Simulation summary

With ωB97X-D3(BJ), we obtain for gaseous CrO2I2⁻ (doublet, anion of: diiododioxochromium) a centre-to-ligand Cr–O distance of 1.565 Å, a centre-to-ligand Cr–I distance of 2.558 Å, a bond angle ∠(I–Cr–I) of 102 °, an angle between the Cr–I and Cr–O bonds of 109 ° and a bond angle ∠(O–Cr–O) of 118 °.

With HSE06, we obtain for SrCu2Si2 (space group I4/mmm) (remark: not checked against measurements) a SF, summed over both spins of 24.5 Å⁻², an average Fermi velocity of 9.88 ×10⁵ m/s and a g(EF), electronic density of states per atom at the Fermi level of 0.269 states/(eV atom).

Calculations on the point defect Cr_i in zincblende AlP (space group F-43m) with r²SCAN with HSE06 band edges (remark: a lower state may be missing; a charge may not be stable) yield a zero-phonon line for electron capture in charge state +2 of 2.01 eV, a lattice relaxation energy for electron capture by the +2 charge state of 0.18 eV, an average phonon energy for electron capture in charge state +2 of 49 meV, a lower bound to the Huang-Rhys S factor for electron capture at a centre in charge state +2 of 3.7, a classical electron capture barrier ΔEb (initial charge +2) of 4.55 eV and a FWHM at 300 K of the luminescence from electron capture by a centre of charge +2 of 0.26 eV.

Calculations on the reaction O-Hf(NEtMe)3* + H2O → O-Hf(NEtMe)2(OH)* + HNEtMe (co-reactant's ligand exchange; following O-H* + Hf(NEtMe)4 → O-Hf(NEtMe)3* + HNEtMe; the grafted Hf is bonded to two O of the surface) on hydroxylated m-ZrO2(-111), OH_br density = 4.5 nm⁻² (br = bridging) (1.33 nm² cell) with HSE06-D3(BJ)//r²SCAN+rVV10 (remark: r2SCAN+rVV10 missed its lab check on barriers; a higher saddle may lie on the way; the barrier may be largely the molecule's release from another site) yield a surface reaction barrier from the adsorbed reactant, E_act of 1.15 eV, an apparent activation energy (TS relative to the separated reactants) of -0.07 eV and a ΔE‡_rev (adsorbed products) of 0.66 eV.